Calculated properties

Sc<sub>4</sub>SiN<sub>3</sub>(10-11) [P6<sub>3</sub>/mmc] was studied in r2SCAN, where its surface formation energy equals 1.69 J m-2.
Ba<sub>24</sub>Nb<sub>15</sub>TeO<sub>64</sub> [R3m] was studied in r2SCAN, where its mean atomic volume equals 17.5 Å3/atom.
Within r2SCANh, V<sub>2</sub>SiO<sub>5</sub> [I4<sub>1</sub>/amd] is found to have a theoretical smallest direct band-gap energy E<sub>g</sub>,dir of 2.25 eV, a mass density of 3.92 g/cm^3 and an energy relative to competing phases of -14 meV atom⁻¹.
Bi5Se8 [F-43m] was studied in r2SCAN+rVV10, where its total magnetic moment per atom equals 0.00 μB/atom.
Within r2SCAN+rVV10, Ge<sub>4</sub>TeS<sub>3</sub>(210) [Pmn2<sub>1</sub>] is found to have an electron affinity (semilocal DFT) of 4.06 eV and a depth of the valence band maximum below the vacuum level in semilocal DFT of 4.78 eV.
Within r2SCAN+rVV10, Sn2GeO6 [P42/mnm] is found to have a total magnetic moment per atom of 0.00 μB/atom.
Within r2SCAN, Ruddlesden–Popper NaPrTiO<sub>4</sub> is found to have a formation energy from the elements of -3.22 eV/atom.
AuSiP [R3m] was studied in the study of doping limits (r2SCAN+rVV10, against HSE06's band edges), where its p-type dopability limit above the valence band edge equals 0.44 eV and its larger of the n-type and p-type doping limits equals 0.44 eV.
Within r2SCAN+U, La4Co3FeO12 [P-1] is found to have a formation energy from the elements of -2.62 eV/atom.
Within HSE06, Ca24Co5InO36 [P-3] is found to have a mass density of 3.97 g/cm^3 and an energy relative to competing phases of 80 meV atom⁻¹.
zirconium titanium arsenide (ZrTi<sub>3</sub>As<sub>4</sub>) [P3m1] was studied in r2SCAN, where its mean atomic volume equals 18.1 Å3/atom.
Within the study of a defect (r2SCAN, against HSE06's band edges, with one trapped carrier's self-interaction removed), Sn vacancy in SnTa2O6 [C2/c] is found to have a mid-gap defect formation energy in the most favourable chemical-potential limit of 0.87 eV and a mid-gap defect formation energy minimised over sites and allowed chemical potentials of 0.87 eV.
A (010) slab of Mn-Fe-Ga compound Mn<sub>9</sub>Fe<sub>4</sub>Ga<sub>11</sub> [Cmmm] was studied in r2SCAN, where its surface formation energy equals 1.44 J m-2.
A (001) slab of Fe-Ga-Al compound Fe<sub>3</sub>GaAl<sub>2</sub> [Pmmm] was studied in r2SCAN, where its work function equals 4.43 eV.
Within r2SCAN, a (001) slab of Mn-Fe-Al compound MnFeAl<sub>2</sub> [Pmmm] is found to have a surface formation energy of 1.99 J m-2.
The (100) surface of Na3LaO3 [Pm-3m] was studied in r2SCAN+rVV10, where its surface formation energy equals 0.60 J m-2.